compound, symmetry, case, theory, remark, result
MoTe4W, Cm, -, BLYP, -, hole mass (harmonic mean over directions) 1.369 m_e
AgAlTe2, Fdd2, -, MS2, -, hole mass (harmonic mean over directions) 0.322 m_e
CO4Si, C2221, -, optB88-vdW, -, hole mass (harmonic mean over directions) 2.012 m_e
GeSe2Sn, P21/m, "2D sheet, 3 layers", LDA, -, hole mass (harmonic mean over directions) 0.243 m_e
MoS2Se2W, Pm, "2D sheet, 2 layers", PBE, -, hole mass (harmonic mean over directions) 1.130 m_e
Na2Se2S, Cmc21, -, LDA, -, hole mass (harmonic mean over directions) 0.319 m_e; energy of mixing from Na2S3 and Na2Se3 in the Cmc21 structure 38.82 meV/atom
CsKPdF6, F-43m, -, PBEsol, doubtful, hole mass (harmonic mean over directions) 9.290 m_e
BiNaS2, I41/amd, -, PBE, -, hole mass (harmonic mean over directions) 0.155 m_e
As2GeOSi, P21, -, PBE+D3, -, hole mass (harmonic mean over directions) 0.439 m_e; energy of mixing from Si2As2O and Ge2As2O in the Cmc21 structure -10.31 meV/atom
In2Te4Zn, I-42m, -, r²SCAN, -, hole mass (harmonic mean over directions) 0.243 m_e
MoS4SeTe3W3, Pm, -, r²SCAN+D3(BJ), -, hole mass (harmonic mean over directions) 1.092 m_e; energy of mixing from W3MoS4Se4 and W3MoS4Te4 in the Pm structure -8.526 meV/atom
O1-NiO2, -, "2D sheet, 1 layer", LDA, doubtful, hole mass (harmonic mean over directions) 4.087 m_e
InOCl, Pmmn, "sheet, 2 layers", PBE+D3(BJ), doubtful, hole mass (harmonic mean over directions) 1.321 m_e
Bi4S6Sb4Se3Te3, Pm, -, PBE+D3(BJ), doubtful: the gap is so narrow that the bands may be inverted, hole mass (harmonic mean over directions) 0.827 m_e
ScTaN2O, Cmmm, -, r²SCAN+rVV10, doubtful, hole mass (harmonic mean over directions) 0.658 m_e
Al2Ga3InN6, P31m, -, PBE, -, hole mass (harmonic mean over directions) 0.506 m_e
InGaAlAs3, Imm2, -, LDA, -, hole mass (harmonic mean over directions) 0.082 m_e
AlGaLa2O6, C2/m, -, PBE+D3, doubtful, hole mass (harmonic mean over directions) 1.496 m_e
O4ScTa, I41md, -, PBE, -, hole mass (harmonic mean over directions) 2.061 m_e
Be2Br3Cl, Cm, -, LDA, -, hole mass (harmonic mean over directions) 3.271 m_e
Mg6Se5Te, P31m, -, LDA, -, hole mass (harmonic mean over directions) 0.483 m_e; energy of mixing from MgTe and MgSe in the P63mc structure 6.160 meV/atom
F14GeSiTl6, Cmmm, -, r²SCAN, doubtful, hole mass (harmonic mean over directions) 1.191 m_e
GeO7Sc2Si, Cm, -, optB86b-vdW, doubtful, hole mass (harmonic mean over directions) 3.040 m_e
F12K4MgNi3, Im-3m, -, PBEsol, not the ground state, hole mass (harmonic mean over directions) 1.220 m_e; largest spin moment on one atom 1.726 μB; energy of mixing from KNiF3 and KMgF3 in the Pm-3m structure -4.412 meV/atom